Calculations on the C_i–C_Si pair in c-Si (charge -1, spin 1/2, about C2v symmetry, nucleus: Si with 4 Si at 2.35 to 2.36 Å, 9.24 Å from the atom with the most spin, mean of 4 alike) with HSE06 (remark: rough, as it's sensitive to the k-mesh; the isotropic part lacks core polarization) yield a smallest-magnitude principal value of the ²⁹Si hyperfine tensor of -4.22 MHz, an intermediate-magnitude principal value of the ²⁹Si hyperfine tensor of -4.35 MHz and a largest-magnitude principal component of A(²⁹Si) of -4.70 MHz.
With HSE06, we obtain for the V_Si–V_O pair in sinoite (Si2N2O) (charge -1, spin 1/2, about C1 symmetry, nucleus: Si with 1 O at 1.64 Å and 3 N at 1.69 to 1.76 Å, 1.69 Å from the atom with the most spin) (remark: the isotropic part lacks core polarization) a smallest-magnitude principal value of the ²⁹Si hyperfine tensor of 28.1 MHz, an intermediate-magnitude principal value of the ²⁹Si hyperfine tensor of 34.7 MHz and a largest-magnitude principal component of A(²⁹Si) of 35.4 MHz.
Calculations on the F_O–F_O pair in quartz (SiO2) (P3221, trigonal) (charge +1, spin 1/2, about C1 symmetry, nucleus: Si with 2 O at 1.58 Å and 2 F at 1.59 to 1.86 Å, 2.84 Å from the atom with the most spin) with HSE06 (remark: this charge is never the stable one; the isotropic part lacks core polarization) yield a smallest-magnitude principal value of the ²⁹Si hyperfine tensor of -124 MHz, an intermediate-magnitude principal value of the ²⁹Si hyperfine tensor of -125 MHz and a largest-magnitude principal component of A(²⁹Si) of -167 MHz.
With HSE06, we obtain for the C_Si–Al_Si pair in β-Si3N4 (charge 0, spin 1/2, about C1 symmetry, nucleus: Si with 4 N at 1.71 to 1.75 Å, 3.32 Å from the atom with the most spin) (remark: the isotropic part lacks core polarization) a smallest-magnitude principal value of the ²⁹Si hyperfine tensor of 4.70 MHz, an intermediate-magnitude principal value of the ²⁹Si hyperfine tensor of 6.50 MHz and a largest-magnitude principal component of A(²⁹Si) of 6.71 MHz.